DFT results

PBEsol gives CsPbIrH₆ (P3m1) (remark: doubtful) a hole effective mass (harmonic mean over directions) of 1.660 m_e. LAK gives CdGeTeO₆ (P312) (remark: doubtful) a hole effective mass (harmonic mean over directions) of 1.275 m_e. r²SCAN gives Mg₄Te₂SSe (Pmm2) (remark: doubtful) a hole effective mass (harmonic mean over directions) of 0.723 m_e. PBEsol predicts that LaYBi₂O₄Se₂ (Amm2) has a hole effective mass (harmonic mean over directions) of 0.654 m_e, a G_VRH of 35.03 GPa, a Young's modulus (Voigt–Reuss–Hill average) of 91.87 GPa, a highest Gamma-point phonon wavenumber of the calculated cell of 540.6 1/cm, a mixing energy relative to LaBiO₂Se and YBiO₂Se in the I4mm structure of 2.235 meV/atom and an isotropic Poisson ratio (VRH) of 0.311. GAM predicts that KBa₂SbO₅ (Immm) (remark: doubtful) has a hole effective mass (harmonic mean over directions) of 1.978 m_e. r²SCAN gives Ba₄BiTaO₈ (Cmmm) (remark: doubtful) a hole effective mass (harmonic mean over directions) of 0.671 m_e. AM05 predicts that Sr₂PbO₄ (strontium orthoplumbate) (I4/mmm) has a hole effective mass (harmonic mean over directions) of 1.405 m_e. r²SCAN+rVV10 predicts that InSbGeTe₄ (R3m) (remark: doubtful: the gap is so narrow that the bands may be inverted) has a hole effective mass (harmonic mean over directions) of 2.091 m_e. PBEsol predicts that Sc2Se2Te (Immm) has a hole effective mass (harmonic mean over directions) of 0.212 m_e, a G_VRH of 30.34 GPa, a Young's modulus (Voigt–Reuss–Hill average) of 74.36 GPa, an isotropic Poisson ratio (VRH) of 0.226 and a speed of sound (longitudinal, polycrystalline) of 4.206 km s⁻¹. mBEEF gives Ba₂SrO₃ (Immm) (remark: doubtful) a hole effective mass (harmonic mean over directions) of 1.033 m_e. SCAN+rVV10 predicts that LiInO₂ (lithium indium oxide) (I4̄2d) has a hole effective mass (harmonic mean over directions) of 0.895 m_e. mTASK predicts that K2Li2SnTe4 (Fmm2) has a hole effective mass (harmonic mean over directions) of 0.836 m_e. PBEsol gives Rb2PbSe2O8 (R-3m) a hole effective mass (harmonic mean over directions) of 2.771 m_e, a G_VRH of 17.30 GPa, a Young's modulus (Voigt–Reuss–Hill average) of 45.14 GPa, an elastic constant C11 of 62.15 GPa and an elastic constant C12 of 32.40 GPa. TM gives Be₃MgCd₂Se₆ (C2) a hole effective mass (harmonic mean over directions) of 0.384 m_e and a mixing energy relative to BeMgSe₂ and BeCdSe₂ in the P4̄m2 structure of -0.921 meV/atom. r²SCAN+D4 gives Cs₃KAu₂As₂ (Pm) a hole effective mass (harmonic mean over directions) of 1.427 m_e. r²SCAN gives CdGa₂O₄ (cadmium gallate) (Imma) a hole effective mass (harmonic mean over directions) of 1.224 m_e and a highest Gamma-point phonon wavenumber of the calculated cell of 688.5 1/cm.